Si₃H₈ adsorbed on Si-terminated Mo₃Si(110) precovered with 17.0 O per nm² (periodic surface cell of 1.35 square nanometres) was studied in rev-vdW-DF2 (remark: the surface itself rearranges; the layer rearranges into a lower form than its reference; an adsorbed state may be short-lived; it may split as it lands; the layer has a lower arrangement that the search missed; the search may have missed a lower arrangement of the layer; may include a further rebuilding of the surface), where its shortest interfacial H–Si bond, adsorbate H to surface Si equals 1.87 Å, its largest Si-H bond length inside the adsorbate equals 1.53 Å and its d_max(Si-Si) within the adsorbate equals 2.36 Å.
Within HSE, a selenium-for-fluorine substitution in trigonal yttrium oxyfluoride (atoms exchanged with reservoirs of the pure elements) (remark: an unsure finite-size correction; not checked against measurements) is found to have a formation energy in the +5 charge state with the Fermi level at the valence band maximum of -1.94 eV.
An In atom (bonded to 6 O; to 7 O without the defect; 2.62 Å from the defect) at interstitial H (charge -1; as a hydroxyl; nearest metals Ga at 2.3 Å, Ga at 2.6 Å, In at 2.6 Å, Ga at 2.6 Å and In at 2.7 Å) in amorphous oxide of In and Ga in the atomic ratio 1:1 was studied in r²SCAN (remark: not checked against measurements; a learned potential made the glass; metals trap two of the electrons, and in HSE06 such forms are almost never as stable as charge +1; includes a lasting rearrangement of the glass; without the cell's charged background, about 0.2 eV higher per unit of positive charge; with the core hole its sign may differ), where its initial-state indium 1s core-electron binding energy minus its mean value in the film without defects equals 0.27 eV and its initial-state In 1s core-level binding energy shift relative to the same atom in the defect-free structure equals 0.48 eV.
Within PBE0-D3(BJ)/SMD//B3LYP-D4, the aqueous cleavage of the Si-N bond of Si(NHSiH3)2(NH2)-NH2 (a cluster model of silicon nitride) by HF with HCl (3 further explicit waters, etchant at 1 mol/L, its parts already together, an alternative to the lowest path found, associative path) (remark: this method missed its lab check; ωB97M-V's Si-N barriers are far below those from measured etch rates) is found to have a ΔG‡(25 °C, largest rise from reactants or any earlier minimum) of 39.3 kJ/mol.
A boron interstitial defect in Ru₂Al₃ (I4/mmm) (energetically preferred site, B with 2 Al and 4 Ru neighbors) was studied in r²SCAN, where its minimum B-Al distance equals 2.02 Å, its minimum B-Ru distance equals 2.08 Å and its distance from B to the nearest ideal Al lattice site equals 1.54 Å.
Within HSE06 on r²SCAN geometries, a Ga atom (bonded to 5 O; 3.77 Å from the defect) at an O vacancy with one H 2.6 Å away (charge -1; as H on metal; the missing O was bonded to 4 Zn; the metals nearest to the vacant site are Zn at 1.5 Å, Zn at 1.6 Å, Zn at 1.8 Å, Zn at 2.1 Å and Zn at 3.5 Å) in amorphous Ga-Zn oxide (Ga:Zn = 1:2) (remark: such values missed their lab check; a learned potential made the glass; metals trap two of the electrons, and in HSE06 such forms are almost never as stable as charge +1) is found to have a ⁷¹Ga quadrupole coupling C_Q (eQV_zz/h) of 21.0 MHz.
Within r²SCAN, a complex of a scandium-for-silicon substitution and a gallium-for-silicon substitution in 4H-silicon carbide (global-minimum configuration found for each charge state) (remark: not checked against measurements) is found to have an Ω_rel for q = -1 with EF at the valence-band maximum of 13.4 Å^3, a relaxation volume (charge state -1, electron reservoir at the CBM) of 13.0 Å^3, a rate of change of the formation energy with equibiaxial tensile strain in (001), charge -1, Fermi level at the top of the valence band of -383 meV/%, a dE_f/dε for uniaxial stress ∥ [100] (ε > 0 in tension, q = -1, EF = E_VBM, min. over orientations) of -161 meV/% and a max ∂E_form/∂ε for [100] uniaxial stress, tension positive, maximum taken over orientations, charge state q = -1, εF = VBM of -149 meV/%.
Within optB88-vdW//rev-vdW-DF2, the reaction Ru(dmpd)2* → Ru(CH3C(CH)CHC(CH2)CH3)(dmpd)* + H* on Ru(10-15) precovered with 11.8 H per nm² (1.69 nm² cell, dmpd: 2,4-dimethylpentadienyl) (remark: the same calculation in rev-vdW-DF2 missed its lab check on clean surfaces' barriers; it binds differently on the clean surface) is found to have a transition-state destabilization relative to the clean surface, both energies referenced to the gas (positive = less stable) of 2.35 eV.
The reaction Si-N-H* + AlMe3 → Si-N-AlMe2* + CH4 (next cycle's ligand exchange; following N-H* + SiCl4 → N-SiCl3* + HCl and then N-SiCl3* + NH3 → N-SiCl2(NH2)* + HCl and then N-SiCl2(NH2)* + NH3 → N-SiCl(NH2)2* + HCl and then N-SiCl(NH2)2* + NH3 → N-Si(NH2)3* + HCl; the grafted Si is bonded to one NH of the surface) on (0001)-oriented beta-Si₃N₄ with surface concentrations of 6.0 NH₂/nm2 and 6.0 NH/nm2 (computational cell spanning 1.50 nm^2) was studied in r²SCAN+rVV10, where its TS bond length of the new H-C bond equals 1.44 Å, its TS bond length of the new Al-N bond equals 1.91 Å, its saddle-point distance R(N···H) of the bond broken in the reaction equals 1.34 Å, its saddle-point distance R(Al···C) of the bond broken in the reaction equals 2.16 Å and its lower bound on the imaginary barrier frequency ω‡ equals 1338 cm^-1.
Within HSE, a complex of a hydrogen interstitial defect and a vacant aluminum site in theta-alumina (charge 0, spin 1, on the Al site with 4 O at a mean 1.77 Å, about C1 symmetry, nucleus: H with 1 O at 0.97 Å, part of the defect, 6.21 Å from the atom with the most spin) is found to have a ¹H isotropic hyperfine coupling constant of -0.06 MHz, an electron–nuclear dipolar coupling A_dip of ¹H (A∥ = A_iso + 2A_dip) of 1.71 MHz and a site spin magnetisation (Voronoi-cell integration) of 0.001 electrons.
the reaction Ru(Me-amd)2(CO)2* → Ru(CH3NC(CH3)NCH2)(Me-amd)(CO)2* + H* on Al-terminated RuAl(100) precovered with 1.9 Me-amd per nm² (1.61 nm² cell, Me-amd: N,N'-dimethylacetamidinate) was studied in r²SCAN+rVV10//rev-vdW-DF2 (remark: the same calculation in rev-vdW-DF2 missed its lab check on clean surfaces' barriers; it binds differently on the clean surface), where its transition-state destabilization relative to the clean surface, both energies referenced to the gas (positive = less stable) equals -0.06 eV.
A Zn atom (bonded to 4 O; 2.45 Å from the defect) at interstitial H (charge +1; as a hydroxyl; nearest metals Zn at 2.4 Å, Zn at 2.5 Å, Zn at 2.5 Å, In at 2.6 Å and In at 2.7 Å) in In-Ga-Zn oxide (amorphous, 5:1:3 metal atomic ratio) was studied in LAK on r²SCAN geometries (remark: such values missed their lab check; a learned potential made the glass; the structure isn't a minimum in HSE06; includes a lasting rearrangement of the glass), where its ⁶⁷Zn NQCC (C_Q) equals -22.3 MHz.
Within r²SCAN, a Zn atom (bonded to 3 O and 1 H; to 4 O without the defect; 1.66 Å from the defect) at an O vacancy holding two H (charge 0; as two H on metals; the missing O was bonded to 2 In, 1 Ga and 1 Zn; nearest metals Zn at 1.7 Å, Ga at 2.0 Å, In at 2.8 Å, In at 2.8 Å and In at 3.2 Å) in In-Ga-Zn oxide (amorphous, 3:2:1 metal atomic ratio) (remark: such values missed their lab check; a learned potential made the glass; includes a lasting rearrangement of the glass) is found to have a ⁶⁷Zn NQCC (C_Q) of 16.7 MHz and a quadrupolar asymmetry parameter ηQ of 0.42.
The reaction O-H* + O-SnI3* → (O)2SnI2* + HI (later ligand exchange; following O-H* + SnI4 → O-SnI3* + HI; the grafted Sn is bonded to one O and one OH of the surface) on hydroxylated rutile SnO₂ (110) surface with terminal and bridging OH densities of 4.7 and 4.7 nm⁻² respectively (1.29 nm² simulation cell) was studied in r²SCAN+rVV10 (remark: not checked against measurements; sensitive to the slab's thickness), where its reaction energy ΔEr to the isolated products equals 1.43 eV, its surface reaction energy excluding product desorption equals 1.15 eV and its desorption energy of the gas-phase product equals 0.28 eV.
Within r²SCAN on r²SCAN+rVV10 geometries, a surface Ta atom (bonded to 10 Ta, and to O of the adsorbate; 0.1 Å above the adsorbate-free surface's top heavy atom; one of 2 alike) beside reacted OH (split into O (on Ta) and H (on Ta)) on clean Ta(110) surface (adsorption density 0.81 nm⁻²) (remark: other products may be lower) is found to have a ground-state q_Bader(Ta) of 0.30 e, a Bader charge on core-ionised Ta, counting the hole's positive charge of -0.38 e and a peak-to-peak variation of the initial-state tantalum 4f7/2 shift among like atoms of 0.07 eV.
NiCl₂ adsorbed on the mixed aluminum/nickel-terminated (110) face of NiAl already carrying 12.8 aluminum adatoms per square nanometer (periodic surface cell of 0.94 square nanometres) was studied in rev-vdW-DF2 (remark: it may split as it lands), where its q_Bader(ads) equals -2.93 e, its adsorbate-induced work function change equals 0.70 eV and its highest adsorbate normal-mode frequency (harmonic approximation) equals 305 cm^-1.
The recoil ejection of Ga from the surface of reconstructed bare β-Ga₂O₃(010) (PKA: Ga, 4 Ga-O bonds to the surface, depth 0.29 Å below the highest atom, polar angle 50° from the outward normal, random unblocked azimuth, 1.37 nm² cell, 0 K) was studied in PBEsol on r²SCAN geometries (remark: not checked against measurements), where its energy required to fully detach neutral Ga without re-optimisation of any atomic positions equals 11.76 eV.
The band of the skeletal bend at CH bonded to two C and O (mixed with the rock of CH3 bonded to C; one mode per cell) at the reacting site after the step AlMe2(OiPr) → AlMe(OiPr)* + Me* on clean Mo(110) surface (slab model with a cell area of 1.1 nm²) was studied in r²SCAN+rVV10 (remark: such values missed their lab check in r2SCAN+rVV10; the product may have lower forms), where its harm. freq. equals 386 cm^-1 and its harmonic wavenumber after deuteration (H → D) equals 332 cm^-1.
Within HSE, an O vacancy with added F near the interface of monoclinic HfO2(001) on amorphous SiO2 (6.2 Å into the amorphous SiO2 from interface 1) (remark: one site in one model) is found to have a net spin moment, q = -1 of 0.00 μB, a d(F–Si), shortest bond of the F atom, q = -1 of 1.695 Å and an IAO partial charge on F (charge state -1) of -0.61 e.
XeF₂/Cu(100), clean surface (coverage 0.99 per nm², reacted: split into Xe (on Cu) and 2 × F (on Cu), 2 Xe-F bonds opened) was studied in r²SCAN+rVV10, where its nonlocal dispersion component of E_ads equals -0.27 eV.
Within HSE06 at r²SCAN's lattice, a complex of a hydrogen interstitial defect and a zinc-for-gallium substitution in CuAu-I ordered In₀.₅Ga₀.₅As (P4̄m2) (In/Ga ordered on alternating (001) planes (real alloy mostly random), charge state 0, Cs symmetry) is found to have a d(H–As) at the defect (64-atom host supercell, 1 k-point) of 1.520 Å.
a Se vacancy near the interface of amorphous Al₂O₃ on monolayer WSe₂ (1.6 Å from interface 1 in monolayer WSe₂) was studied in HISS (remark: one site in one model; shallow levels aren't counted; includes a wider rearrangement of the stack), where its stable defect charge at EF = EV of 1L-WSe₂ equals 0.00 e and its net charge of the most stable defect state when the Fermi level is aligned with the CBM of the WSe₂ monolayer equals -1 e.
Within DD-r²SCAN, a chromium-for-lanthanum substitution in A-type lanthanum oxide (N↑ − N↓ equivalent to 1 μB at q = +2 and 2 μB at q = +1) is found to have a ΔQ (+2/+1) of 2.71 amu^½ Å and a largest atomic displacement between the +2 and +1 charge states of 0.17 Å.
adsorbed CH₃C(CH₂)OH on Pt(111) was studied in r²SCAN+rVV10//rev-vdW-DF2 (remark: the same calculation in rev-vdW-DF2 missed its lab check on binding energies), where its Gibbs free energy change on adsorption (harmonic) at 200 °C and 10 Pa equals -0.46 eV, its Gibbs free energy change on adsorption (harmonic) at 300 °C and 10 Pa equals -0.19 eV and its Gibbs free energy change on adsorption (harmonic) at 400 °C and 10 Pa equals 0.09 eV.